Calculated properties

Q: What does DFT (r2SCAN) give for Al4NiPtRh2 [R-3m]?
A: The plasma frequency ω_p is 4.89 eV, the Fermi velocity v_F (rms) is 4.52 ×10⁵ m/s, the ρλ is 11.8 ×10⁻¹⁶ Ω m², the ω_p,min is 4.52 eV, the maximum Drude plasma frequency is 5.07 eV and the figure of merit ρλ along the optimal transport axis is 11.1 ×10⁻¹⁶ Ω m².

Q: What does DFT (r2SCAN) give for FePt6Zn [P4/mmm]?
A: The plasma frequency ω_p is 5.44 eV, the Fermi velocity v_F (rms) is 4.64 ×10⁵ m/s, the ρλ is 8.48 ×10⁻¹⁶ Ω m², the ω_p,min is 5.22 eV, the maximum Drude plasma frequency is 5.55 eV and the figure of merit ρλ along the optimal transport axis is 8.30 ×10⁻¹⁶ Ω m².

Q: What does DFT (r2SCAN) give for Mn2RuTi3 [P4/mmm]?
A: The plasma frequency ω_p is 4.35 eV, the Fermi velocity v_F (rms) is 4.05 ×10⁵ m/s, the ρλ is 11.4 ×10⁻¹⁶ Ω m², the ω_p,min is 3.41 eV, the maximum Drude plasma frequency is 4.75 eV and the figure of merit ρλ along the optimal transport axis is 9.18 ×10⁻¹⁶ Ω m².

Q: What does DFT (r2SCAN) give for C2ZnZr4 [Cmcm]?
A: The plasma frequency ω_p is 2.92 eV, the Fermi velocity v_F (rms) is 3.39 ×10⁵ m/s, the ρλ is 20.6 ×10⁻¹⁶ Ω m², the ω_p,min is 2.19 eV, the maximum Drude plasma frequency is 3.90 eV and the figure of merit ρλ along the optimal transport axis is 12.1 ×10⁻¹⁶ Ω m².

Q: What does DFT (r2SCAN) give for AgAu3Ga4Sr2 [P-4m2]?
A: The plasma frequency ω_p is 4.96 eV, the Fermi velocity v_F (rms) is 6.90 ×10⁵ m/s, the ρλ is 14.2 ×10⁻¹⁶ Ω m², the ω_p,min is 3.23 eV, the maximum Drude plasma frequency is 5.62 eV and the figure of merit ρλ along the optimal transport axis is 10.9 ×10⁻¹⁶ Ω m².

Task: estimate the r2SCAN+rVV10 result for AuLa2N [Pnma].
Answer: plasma frequency ω_p 1.93 eV, Fermi velocity v_F (rms) 2.84 ×10⁵ m/s, ρλ 40.2 ×10⁻¹⁶ Ω m², ω_p,min 1.52 eV, maximum Drude plasma frequency 2.45 eV and figure of merit ρλ along the optimal transport axis 28.2 ×10⁻¹⁶ Ω m²

Task: estimate the DFT (r2SCAN) result for LaN2Nb [Pnma].
Answer: plasma frequency ω_p 3.04 eV, Fermi velocity v_F (rms) 4.13 ×10⁵ m/s, ρλ 23.0 ×10⁻¹⁶ Ω m², ω_p,min 2.40 eV, maximum Drude plasma frequency 3.57 eV and figure of merit ρλ along the optimal transport axis 17.9 ×10⁻¹⁶ Ω m²

Q: What does r2SCAN+rVV10 give for La6SnGe2Te3 [C2/m]?
A: The plasma frequency ω_p is 1.07 eV, the Fermi velocity v_F (rms) is 3.71 ×10⁵ m/s, the ρλ is 171 ×10⁻¹⁶ Ω m², the ω_p,min is 1.00 eV, the maximum Drude plasma frequency is 1.17 eV and the figure of merit ρλ along the optimal transport axis is 152 ×10⁻¹⁶ Ω m².

Task: estimate the DFT (r2SCAN) result for Ir4MgZn8 [I4/mmm].
Answer: plasma frequency ω_p 6.42 eV, Fermi velocity v_F (rms) 9.22 ×10⁵ m/s, ρλ 11.3 ×10⁻¹⁶ Ω m², ω_p,min 5.09 eV, maximum Drude plasma frequency 6.99 eV and figure of merit ρλ along the optimal transport axis 9.79 ×10⁻¹⁶ Ω m²

Task: estimate the DFT (r2SCAN) result for Cu4Mg5Zn [P4/mmm].
Answer: plasma frequency ω_p 7.58 eV, Fermi velocity v_F (rms) 11.2 ×10⁵ m/s, ρλ 9.97 ×10⁻¹⁶ Ω m², ω_p,min 7.31 eV, maximum Drude plasma frequency 7.71 eV and figure of merit ρλ along the optimal transport axis 9.54 ×10⁻¹⁶ Ω m²

Q: What does DFT (r2SCAN) give for Al2BaCu2 [I4/mmm]?
A: The plasma frequency ω_p is 5.06 eV, the Fermi velocity v_F (rms) is 6.52 ×10⁵ m/s, the ρλ is 13.7 ×10⁻¹⁶ Ω m², the ω_p,min is 3.66 eV, the maximum Drude plasma frequency is 5.63 eV and the figure of merit ρλ along the optimal transport axis is 11.4 ×10⁻¹⁶ Ω m².

Task: estimate the DFT (r2SCAN) result for Nb5Pt4Zn [P4/mmm].
Answer: plasma frequency ω_p 5.64 eV, Fermi velocity v_F (rms) 6.27 ×10⁵ m/s, ρλ 10.5 ×10⁻¹⁶ Ω m², ω_p,min 3.64 eV, maximum Drude plasma frequency 6.41 eV and figure of merit ρλ along the optimal transport axis 8.36 ×10⁻¹⁶ Ω m²

Task: estimate the DFT (r2SCAN) result for Ge3La2Rh4Zn [P-4m2].
Answer: plasma frequency ω_p 3.63 eV, Fermi velocity v_F (rms) 3.74 ×10⁵ m/s, ρλ 15.6 ×10⁻¹⁶ Ω m², ω_p,min 2.46 eV, maximum Drude plasma frequency 4.10 eV and figure of merit ρλ along the optimal transport axis 12.4 ×10⁻¹⁶ Ω m²

Q: What does DFT (r2SCAN) give for Cr4GaN2Zn [P-6m2]?
A: The plasma frequency ω_p is 1.49 eV, the Fermi velocity v_F (rms) is 1.44 ×10⁵ m/s, the ρλ is 39.5 ×10⁻¹⁶ Ω m², the ω_p,min is 0.97 eV, the maximum Drude plasma frequency is 1.69 eV and the figure of merit ρλ along the optimal transport axis is 35.0 ×10⁻¹⁶ Ω m².

Task: estimate the r2SCAN+U result for BiMoO4 [Cmcm].
Answer: plasma frequency ω_p 2.57 eV, Fermi velocity v_F (rms) 6.34 ×10⁵ m/s, ρλ 48.1 ×10⁻¹⁶ Ω m², ω_p,min 0.39 eV, maximum Drude plasma frequency 3.45 eV and figure of merit ρλ along the optimal transport axis 28.0 ×10⁻¹⁶ Ω m²

Task: estimate the DFT (r2SCAN) result for AgAlLa3 [C2/m].
Answer: plasma frequency ω_p 2.26 eV, Fermi velocity v_F (rms) 2.54 ×10⁵ m/s, ρλ 26.3 ×10⁻¹⁶ Ω m², ω_p,min 2.01 eV, maximum Drude plasma frequency 2.44 eV and figure of merit ρλ along the optimal transport axis 23.6 ×10⁻¹⁶ Ω m²